Simulation summary

formula & space group & theory & result \\
\hline
Sc2AlGaO6 & R3 & GGA-PBEsol & ρ_calc 4.544 g cm⁻³; average nearest-neighbor distance 1.945 Å; lattice parameter a 5.103 Å; c 13.74 Å; avg. NN distance at the Sc site (6 neighbors) 2.118 Å \\
BaRu2 & P6/mmm, No. 191 & GGA-PBE & ρ_calc 7.218 g cm⁻³; average nearest-neighbor distance 2.776 Å; lattice parameter a 4.130 Å; c 5.287 Å; avg. NN distance at the Ru site (3 neighbors) 2.384 Å \\
HfSn3Te8 & P2/m, No. 10 & PBE+D3(BJ) & ρ_calc 7.106 g cm⁻³; average nearest-neighbor distance 2.936 Å; lattice parameter a 7.328 Å; lattice parameter b 4.032 Å; c 12.30 Å; conventional-cell β 91.11 degrees \\
Pt2BeGa & Fm-3m, No. 225 & GGA-PBEsol & ρ_calc 14.84 g cm⁻³; average nearest-neighbor distance 2.573 Å; lattice parameter a 5.943 Å; avg. NN distance at the Be site (8 neighbors) 2.573 Å \\
In4TeSeS2 & P3m1 & rVV10 & ρ_calc 4.982 g cm⁻³; average nearest-neighbor distance 2.689 Å; lattice parameter a 4.119 Å; c 16.55 Å; avg. NN distance at the In site (4 neighbors) 2.727 Å \\
Ag4SrP2 & R-3m, No. 166 & GGA-PBEsol & ρ_calc 7.238 g cm⁻³; average nearest-neighbor distance 2.659 Å; lattice parameter a 4.417 Å; c 23.67 Å; first-shell ⟨d⟩ at the Ag site 2.782 Å \\
Li2ScSbS4 & C2/m, No. 12 & r²SCAN & ρ_calc 3.353 g cm⁻³; average nearest-neighbor distance 2.633 Å; lattice parameter a 12.41 Å; lattice parameter b 3.773 Å; c 6.639 Å; conventional-cell β 100.1 degrees \\
HfNb2CrC4 & R3m, No. 160 & r²SCAN & ρ_calc 8.756 g cm⁻³; average nearest-neighbor distance 2.205 Å; lattice parameter a 3.174 Å; c 30.29 Å; avg. NN distance at the Cr site (6 neighbors) 2.157 Å \\